Calculated properties

Formula  Space group  Case  Theory  Remark  Result
MgFeF4  Cmmm  -0.75% uniaxial strain along [001]  PBE+U  -  largest spin moment on one atom 3.814 μB; energy relative to the unstrained cell 0.275 meV/atom; uniaxial stress, positive in tension -0.852 GPa
ordered In0.2Sc0.6Al0.2N  Cm  -  MS2  -  volume 11 Å³/atom
ordered Hf0.5Zr0.25Ti0.25S2  P2/m  +3% axial strain in the [010] direction  PBE+D3(BJ)  -  longest distance from Zr to its first shell of neighbours 2.562 Å; mean transverse strain -0.534 %
ordered Mo0.5W0.5N  P-6m2  P-6m2 configuration, 12% heteroatomic pairs  PET-OMAD-S (machine-learned potential)  -  volume 10 Å³/atom
ordered Cd0.5Zn0.5O  P3m1  -2.4% (0001) biaxial strain  DFT-PBEsol  -  lattice constant a 3.292 Å; lattice constant c 5.758 Å; density 6.446 g/cm³; mean distance to the nearest neighbour 2.003 Å; shortest distance from Zn to its first shell of neighbours 1.925 Å; longest distance from Zn to its first shell of neighbours 2.006 Å
MgAg2SiTe4  I-4  -  HSE06@PBE  -  calculated smallest direct gap 1.655 eV
ω-zirconium  P6/mmm  -  DFT-r2SCAN  -  density of states within about 0.2 eV of the Fermi level 0.840 states/eV per atom; mean Fermi velocity 3.715 10⁵ m/s
MoW3  Fm-3m  +1% biaxial strain in the (001) plane  DFT-PBEsol  doubtful: the k-mesh, or the interpolation on it, may be too coarse  density of states within about 0.2 eV of the Fermi level 0.516 states/eV per atom; mean Fermi velocity 5.354 10⁵ m/s